{"compound": "TmNiGa4", "space_group": "Cmcm", "system": "(112) slab", "method": "r2SCAN meta-GGA", "remark": "on (112), S next to Ni and Tm, H to Ga and Tm", "energy of H2S's fragments side by side in r2SCAN [eV]": -1.44}
{"compound": "TaGa", "space_group": "Cmcm", "system": "(010) slab", "method": "r2SCAN meta-GGA", "surface energy [J/m²]": 1.7}
{"compound": "CaPbO3", "space_group": "Pnma", "method": "r2SCAN meta-GGA", "electronic permittivity by r2SCAN": 5.42}
{"compound": "CaZn4O5", "space_group": "Cmc2_1", "method": "HSE06 hybrid DFT", "calculated band gap [eV]": 3.0}
{"compound": "FeTa2S6", "space_group": "Cm", "system": "(001) slab, non-spin-polarized", "method": "r2SCAN+rVV10", "surface energy [J/m²]": 0.2}
{"compound": "SnTaS2", "space_group": "P6_3/mmc", "expt.": "density 7.31 g/cm³ (density from cell, neutron powder diffraction)", "method": "r2SCAN meta-GGA", "density [g/cm³]": 7.19, "energy above competing phases [meV/atom]": 2, "cohesive energy [eV/atom]": 5.23, "states at Fermi level [per eV per atom]": 0.25}
{"compound": "Pr2ErSi2", "space_group": "P4/mbm", "system": "(102) slab", "method": "r2SCAN meta-GGA", "surface energy [J/m²]": 1.4}
{"compound": "Tl6Te3S", "space_group": "C2/m", "system": "(31-1) slab", "method": "r2SCAN meta-GGA", "surface energy [J/m²]": 0.2}
{"compound": "Zn7Be8OsS16", "space_group": "P1", "method": "r2SCAN meta-GGA", "volume [Å³ per atom]": 17}
{"compound": "LaNi4Sb3O12", "space_group": "P1", "method": "r2SCAN meta-GGA", "volume [Å³ per atom]": 12}
{"compound": "HgTi3N2", "space_group": "P63/mmc", "system": "(10-10) surface", "method": "the study of adsorption in HSE06 (starting from r2SCAN's structures)", "adsorption energy of H by HSE06 [eV]": -1.06, "adsorption energy of OH by HSE06 [eV]": -2.211, "adsorption energy of H less that of OH by HSE06 [eV]": 1.15}
{"compound": "arsenic(III) oxide", "space_group": "P2_1", "expt.": "As2O3 (amorphous): density 3.74 g/cm³ (298 K); As2O3 (phase not stated): cohesive energy 4.16 eV per atom (heats of formation)", "method": "r2SCAN+rVV10", "density [g/cm³]": 4.12, "energy above competing phases [meV/atom]": 11, "cohesive energy [eV/atom]": 4.22}
{"compound": "margarosanite (Ca2PbSi3O9)", "method": "r2SCAN meta-GGA", "bulk modulus [GPa]": 71}
{"compound": "lithium zirconium nitride", "space_group": "P-3m1", "system": "neutral vacant N site, N-rich regime", "method": "r2SCAN meta-GGA", "formation energy [eV]": 4.4}
{"compound": "RbTbO2", "space_group": "R-3m", "method": "r2SCAN meta-GGA", "formation energy [eV per atom]": -3.0}
{"compound": "Ti5VC5", "space_group": "C2/m", "system": "Zn at an interstitial site", "method": "r2SCAN meta-GGA", "binding energy of one added Zn atom [eV]": -3.28, "voltage for one added Zn atom [V]": -1.64, "volume that one added Zn atom takes up [Å³]": 11.3, "change of the cell's net moment with one Zn atom added [μB]": 0.00}